Simulation summary

When the Ia-3 phase of In2O3 with chlorine incorporated at 1.04% of its oxygen sites (4.8×10²⁰ dopants per cm³) (non-SOC calculation, ordered array of neutral impurities, host at its undoped r2SCAN lattice constants) is calculated with LAK on r²SCAN geometries (remark: not checked against measurements), the rigid-band Fermi level above the CBM of the pristine host at the same electron density is 0.813 eV and the D(E_F) for rigid bands of the pure host at matched electron density is 1.1e+21 per eV per cm³.

When anatase TiO2 (I41/amd) with F on 0.781% of the O sites (4.6×10²⁰ cm⁻³) (periodic array of neutral dopants, at the undoped r2SCAN lattice, no spin-orbit coupling) is calculated with r²SCAN (remark: not checked against measurements), the electron Fermi energy (E_F − E_c) with the donors replaced by host atoms and their electrons compensated by jellium is 0.212 eV.

When Br-substituted 2H-WSe2 (P63/mmc, 6.25% of the Se sublattice, 2.0×10²¹ dopants/cm³) (ordered uncharged dopants in a bulk layered crystal, r2SCAN+rVV10-optimized lattice of the undoped material, spin-orbit effects ignored) is calculated with r²SCAN on r²SCAN+rVV10 geometries (remark: not checked against measurements; the sampled k-points may miss some valleys), the electron Fermi energy (E_F − E_c) with the donors replaced by host atoms and their electrons compensated by jellium is 0.291 eV.

We ran HSE06 on r²SCAN geometries on GaAlAs2 (P-4m2) with Si on 12.5% of the Al sites (1.4×10²¹ cm⁻³) (ordered alloy, periodic array of neutral dopants, at the undoped r2SCAN lattice, no spin-orbit coupling) (remark: not checked against measurements; the sampled k-points may miss some valleys) and found that its electron Fermi energy (E_F − E_c) with the donors replaced by host atoms and their electrons compensated by jellium is 0.505 eV.